First-principles data

With hybrid DFT (HSE06), we obtain for O as an interstitial at the interface of TiSi(001) on Si(111) (1.95×10¹⁴ per cm²) (remark: the contact is strongly strained; this method puts another site lower; an idealized interface; the same calculation in r2SCAN failed its lab check) an E_seg (from bulk Si) of 0.04 eV, a segregation energy E_seg from the TiSi interior of -0.67 eV and a transfer energy from bulk Si to bulk TiSi of 0.71 eV.

With hybrid DFT (HSE06), we obtain for Sn substituting for Si at the NiSi(001)/Si(001) interface (sheet concentration of 1.12×10¹⁴ atoms/cm²) (remark: an idealized interface; the same calculation in r2SCAN failed its lab check) an n-type SBH modulation by the interfacial dopant, relative to the undoped contact of -0.03 eV.

Calculations on NbRu(110) deposited on Al4C3(0001) with r2SCAN+rVV10 yield a minimum interfacial distance of 2.29 Å and an interface dipole Δ of 1.36 eV.

Calculations on ScSb(100)/AlP(110) with r2SCAN+rVV10 with HSE06 band edges (remark: this method failed a lab check: a barrier's change between two metals on one substrate) yield a ΦBn of 0.61 eV and a ΦBp of 1.65 eV.

With r2SCAN+rVV10 with HSE06 band edges, we obtain for the Y2SiO5(10-1)/BeS(111)B heterojunction a valence band offset ΔEv (positive if lower in BeS) of -3.03 eV and a conduction band offset ΔEc (positive if lower in BeS) of -0.55 eV.

With DFT (r2SCAN), we obtain for the AlCo/a-ZrO2 interface (remark: a learned potential made the glass) a work function Φ of the detached electrode of 4.176 eV and a work of separation with slabs frozen at the interface geometry of 2.414 J/m².

Calculations on K0.5Ag0.5TaO3/Ca0.5Pb0.5SnO3 on Ca0.5Pb0.5SnO3(001) with a dielectric-dependent hybrid+SOC (remark: this method failed a lab check: barrier for electrons) yield a conduction band offset ΔEc (positive if lower in K0.5Ag0.5TaO3) of 0.277 eV.

With r2SCAN+rVV10, we obtain for SrTiO3(100) deposited on MnSe(100) a separation work of 1.12 J/m², a minimum interfacial distance of 2.27 Å and an interface dipole Δ of -3.36 eV.

With r2SCAN with HSE06 band edges, we obtain for a film of VNi2 on AlN(000-1) (remark: this method failed its lab check) a ΦBn of 2.21 eV and a ΦBp of 3.39 eV.

Calculations on Ag(001) on Ta2O5(100) with r2SCAN+rVV10 yield an interlayer distance at the interface of 2.26 Å.

Calculations on the crystalline Ti3ZrN4/a-Al2O3 interface, with 2 interfacial O atoms per nm² with DFT (r2SCAN) (remark: a learned potential made the glass) yield a work function Φ of the detached electrode of 4.208 eV and a work of separation with slabs frozen at the interface geometry of 2.560 J/m².

Calculations on PbFI/SnSe2 bilayer with HSE06 with r2SCAN's spin-orbit shift yield a calculated energy gap of SnSe2 of 1.452 eV and a calculated energy gap of PbFI of 2.774 eV.

With r2SCAN+rVV10, we obtain for KCuO2(010) deposited on SrAl4O7(100) a separation work of 0.81 J/m², a minimum interfacial distance of 2.51 Å and an interface dipole Δ of -1.33 eV.

Calculations on Sb in place of As at the interface of AlAs on GaAs(001) (1.56×10¹⁴ per cm²) with hybrid DFT (HSE06) yield a segregation energy E_seg from the GaAs interior of 0.00 eV, a segregation energy E_seg from the AlAs interior of -0.27 eV, an energy of partitioning from GaAs into AlAs of 0.27 eV and a shift in band alignment of AlAs with respect to GaAs of 0.00 eV.

With r2SCAN+rVV10, we obtain for Ba4Ta2O9(0001) deposited on La2O2Se(0001) a separation work of 0.55 J/m², a minimum interfacial distance of 2.38 Å and an interface dipole Δ of -2.28 eV.

Calculations on TmMg(110) deposited on TiO2(110) [P42/mnm] with r2SCAN+rVV10 yield a minimum interfacial distance of 2.11 Å and an interface dipole Δ of -1.18 eV.

Calculations on the MgZr/a-ZrO2 interface with r2SCAN with HSE06 band edges (remark: a learned potential made the glass; doubtful) yield a ΦBp of 4.286 eV.

Calculations on the crystalline MoC/a-Al2O3 interface, with 4.5 interfacial O atoms per nm² with r2SCAN with HSE06 band edges (remark: a learned potential made the glass; doubtful) yield a ΦBp of 3.67 eV.

With r2SCAN+rVV10, we obtain for SrCaSn(101) deposited on Cu2MgSiS4(110) a separation work of 0.87 J/m², a minimum interfacial distance of 2.56 Å and an interface dipole Δ of -0.58 eV.

Calculations on the largely disordered Al3Zn/a-ZrO2 interface, with 7 interfacial O atoms per nm² with r2SCAN with HSE06 band edges (remark: a learned potential made the glass; doubtful) yield a ΦBp of 4.353 eV.

Experimentally, Au on Al2O3 (amorphous) has a Schottky barrier for electrons of 4.1 eV (ALD film on (100) Si, not crystallized, internal photoemission). With r2SCAN+rVV10 with HSE06 band edges, we obtain for Au(001) on corundum-type Al2O3(0001) a ΦBn of 5.81 eV.

With r2SCAN+rVV10 with HSE06 band edges, we obtain for Cd(0001) on quartz-type SiO2(0001) a ΦBn of 2.04 eV.

Calculations on ferroelectric orthorhombic HfO2(110) deposited on GaAs(110) with r2SCAN+rVV10 yield a separation work of 0.91 J/m², a minimum interfacial distance of 1.79 Å and an interface dipole Δ of -1.02 eV.

Calculations on a film of HfSi on Si(110), with segregated Er with r2SCAN with HSE06 band edges (remark: this method failed its lab check; 4f levels left out) yield a ΦBn of 0.28 eV and a ΦBp of 0.84 eV.